Computed values

melt-quenched amorphous Ni44Pt31P25 by r2SCAN (remark: a learned potential made the glass) → harmonic heat capacity (100 K) 0.156 J/(g K), harmonic heat capacity (150 K) 0.198 J/(g K), harmonic heat capacity (200 K) 0.221 J/(g K), harmonic heat capacity (250 K) 0.235 J/(g K), harmonic heat capacity (300 K) 0.243 J/(g K), harmonic heat capacity (400 K) 0.252 J/(g K)
amorphous Si90Ca10 oxide by r2SCAN+rVV10 (remark: a learned potential made the glass; the cells have voids) → harmonic heat capacity (100 K) 0.268 J/(g K), harmonic heat capacity (150 K) 0.417 J/(g K), harmonic heat capacity (200 K) 0.542 J/(g K), harmonic heat capacity (250 K) 0.645 J/(g K), harmonic heat capacity (300 K) 0.732 J/(g K), harmonic heat capacity (400 K) 0.865 J/(g K)
glassy Ta2O5-TiO2-Nb2O5 (35.2 mol% Ta2O5 and 5.6 mol% Nb2O5, balance TiO2) by r2SCAN+rVV10 (remark: a learned potential made the glass) → harmonic heat capacity (100 K) 0.158 J/(g K), harmonic heat capacity (150 K) 0.240 J/(g K), harmonic heat capacity (200 K) 0.304 J/(g K), harmonic heat capacity (250 K) 0.352 J/(g K), harmonic heat capacity (300 K) 0.389 J/(g K), harmonic heat capacity (400 K) 0.437 J/(g K)
glassy Si0.6B0.32Al0.08O0.72N0.72 by r2SCAN+rVV10 (remark: a learned potential made the glass) → harmonic heat capacity (100 K) 0.218 J/(g K), harmonic heat capacity (150 K) 0.376 J/(g K), harmonic heat capacity (200 K) 0.520 J/(g K), harmonic heat capacity (250 K) 0.646 J/(g K), harmonic heat capacity (300 K) 0.754 J/(g K), harmonic heat capacity (400 K) 0.921 J/(g K)
amorphous Fe39B33Co28 by r2SCAN (remark: a learned potential made the glass) → harmonic heat capacity (500 K) 0.545 J/(g K), harmonic heat capacity (600 K) 0.558 J/(g K)
amorphous La51Ta49 oxide by r2SCAN+rVV10 (remark: a learned potential made the glass) → harmonic heat capacity (100 K) 0.146 J/(g K), harmonic heat capacity (150 K) 0.205 J/(g K), harmonic heat capacity (200 K) 0.249 J/(g K), harmonic heat capacity (250 K) 0.281 J/(g K), harmonic heat capacity (300 K) 0.305 J/(g K), harmonic heat capacity (400 K) 0.335 J/(g K)
glassy Te66Ge18Se16 by r2SCAN+rVV10 (remark: a learned potential made the glass) → harmonic heat capacity (500 K) 0.224 J/(g K), harmonic heat capacity (600 K) 0.225 J/(g K)
amorphous Si31As19Se37Te13 by r2SCAN+rVV10 (remark: a learned potential made the glass) → harmonic heat capacity (100 K) 0.210 J/(g K), harmonic heat capacity (150 K) 0.261 J/(g K), harmonic heat capacity (200 K) 0.294 J/(g K), harmonic heat capacity (250 K) 0.314 J/(g K), harmonic heat capacity (300 K) 0.326 J/(g K), harmonic heat capacity (400 K) 0.341 J/(g K)
amorphous Ta61Ti39 oxide by r2SCAN+rVV10 (remark: a learned potential made the glass) → harmonic heat capacity (500 K) 0.435 J/(g K), harmonic heat capacity (600 K) 0.452 J/(g K)
glassy SiO2-SrO-Al2O3 (37.4 mol% SrO and 7 mol% Al2O3, balance SiO2) by r2SCAN+rVV10 (remark: a learned potential made the glass) → harmonic heat capacity (500 K) 0.722 J/(g K), harmonic heat capacity (600 K) 0.758 J/(g K)
amorphous Sb30Se41S29 by r2SCAN+rVV10 (remark: a learned potential made the glass) → harmonic heat capacity (500 K) 0.312 J/(g K), harmonic heat capacity (600 K) 0.314 J/(g K)
glassy La0.36Si0.34Al0.3O1.32N0.23 by r2SCAN+rVV10 (remark: a learned potential made the glass) → harmonic heat capacity (500 K) 0.585 J/(g K), harmonic heat capacity (600 K) 0.613 J/(g K)
glassy Al0.65Si0.35O0.67N0.67 by r2SCAN+rVV10 (remark: a learned potential made the glass) → harmonic heat capacity (100 K) 0.198 J/(g K), harmonic heat capacity (150 K) 0.364 J/(g K), harmonic heat capacity (200 K) 0.514 J/(g K), harmonic heat capacity (250 K) 0.641 J/(g K), harmonic heat capacity (300 K) 0.745 J/(g K), harmonic heat capacity (400 K) 0.895 J/(g K)
glassy Ta67N33 by r2SCAN (remark: a learned potential made the glass; some cells are partly ordered) → harmonic heat capacity (100 K) 0.100 J/(g K), harmonic heat capacity (150 K) 0.127 J/(g K), harmonic heat capacity (200 K) 0.145 J/(g K), harmonic heat capacity (250 K) 0.158 J/(g K), harmonic heat capacity (300 K) 0.167 J/(g K), harmonic heat capacity (400 K) 0.178 J/(g K)
glassy Si0.9Zr0.1O2 by r2SCAN+rVV10 (remark: a learned potential made the glass; the cells have voids) → harmonic heat capacity (100 K) 0.246 J/(g K), harmonic heat capacity (150 K) 0.385 J/(g K), harmonic heat capacity (200 K) 0.502 J/(g K), harmonic heat capacity (250 K) 0.599 J/(g K), harmonic heat capacity (300 K) 0.681 J/(g K), harmonic heat capacity (400 K) 0.805 J/(g K)
glassy SiO2-GeO2-TiO2-BaO (22 mol% GeO2, 22 mol% TiO2 and 6 mol% BaO, balance SiO2) by r2SCAN+rVV10 (remark: a learned potential made the glass) → harmonic heat capacity (100 K) 0.241 J/(g K), harmonic heat capacity (150 K) 0.361 J/(g K), harmonic heat capacity (200 K) 0.458 J/(g K), harmonic heat capacity (250 K) 0.537 J/(g K), harmonic heat capacity (300 K) 0.601 J/(g K), harmonic heat capacity (400 K) 0.695 J/(g K)